Simulation summary

Within r²SCAN+rVV10, Pt(001)/LiNbO3(11−20) (remark: this method failed a lab check: a work of adhesion's change between two substrates) is found to have a separation work of 1.13 J m-2, a W_ad (capped at 2γ_metal) of 1.13 J m-2 and a contact angle θ of 123 deg.

Within HSE06 hybrid DFT, the interface between the Si0.5Ge0.5 film and the Si(001) substrate (remark: the alloy is an ordered stand-in) is found to have an E_v(Si0.5Ge0.5) - E_v(Si) of 0.38 eV and an E_c(Si0.5Ge0.5) - E_c(Si) of 0.08 eV.

LaSi2 on InAlAs2(110) was studied in r2SCAN meta-GGA, where its interface energy E_int equals -0.15 J m-2.

Within HSE06 + SOC, Al0.6875Ga0.3125As/ZnSe on Ge(110) is found to have an E_v(first layer) - E_v(second layer) of 0.664 eV, a calculated energy gap of the first layer of 1.948 eV and a calculated energy gap of the second layer of 2.319 eV.

Within r²SCAN+rVV10, t-ZrO2(001) covered by orthorhombic CuTe(001) is found to have a d_min (film–substrate) of 3.26 Å and an interface dipole barrier of -0.26 eV.

monoclinic ZrTe3(001) covered by CsCl-type HoMg(100) was studied in r²SCAN+rVV10, where its ideal work of separation (W_sep) equals 2.57 J m-2, its d_min (film–substrate) equals 2.86 Å and its Φ(film) − Φ(substrate) equals -1.90 eV.

Na(110) on V-ended V2AlC(0001) (211 MAX structure) was studied in r²SCAN+rVV10, where its separation work equals 1.47 J m-2, its W_ad (capped at 2γ_metal) equals 0.53 J m-2, its contact angle θ equals 0 deg and its metal–substrate distance equals 2.79 Å.

Pm-3m HoRh(100) on Cmc21 Ca3Ti2O7(100) was studied in r²SCAN+rVV10 (remark: this method failed a lab check: work of separation), where its ideal work of separation (W_sep) equals 1.49 J m-2.

cubic C(111) covered by orthorhombic Cu3Ge(100) was studied in r²SCAN+rVV10, where its d_min (film–substrate) equals 2.04 Å.

P-421c Pd4S(100) on Pbcn CaNb2O6(100) was studied in r²SCAN+rVV10, where its d_min (film–substrate) equals 2.15 Å and its interface dipole barrier equals 2.93 eV.

Pt(001)/MgO(110) was studied in r²SCAN+rVV10, where its metal–substrate distance equals 2.16 Å.

Within r2SCAN meta-GGA, Ga_Si substitutional impurity at the CoSi2(001)∥Si(001) interface, sevenfold-coordinated variant (areal density 1.69 × 10¹⁴ cm⁻²) (remark: another sort of site lies lower; a nearly equal site gives another shift; an idealized interface; this method failed its lab check) is found to have a Schottky barrier height for electrons of 0.65 eV and a valence-band Schottky barrier of 0.12 eV.

Within r²SCAN with hybrid band edges, amorphous GeZnO3 on 4H-SiC (remark: a learned potential made the glass) is found to have a ΔE_v (hole barrier) of 2.558 eV.

Within r²SCAN+rVV10, cubic ZnSe(110) covered by body-centered cubic W(110) (remark: this method failed a lab check: work of separation) is found to have an ideal work of separation (W_sep) of 2.19 J m-2.

the a-Ta0.8Hf0.2O2.4/GaN heterojunction was studied in r²SCAN with hybrid band edges (remark: a learned potential made the glass), where its ΔE_v (hole barrier) equals 1.297 eV.

Within a dielectric-dependent hybrid + SOC, a BaTiO3/NaTaO3 heterostructure on a (001) NaTaO3 substrate is found to have an E_v(first layer) - E_v(second layer) of 0.729 eV, a calculated energy gap of the first layer of 3.199 eV and a calculated energy gap of the second layer of 4.481 eV.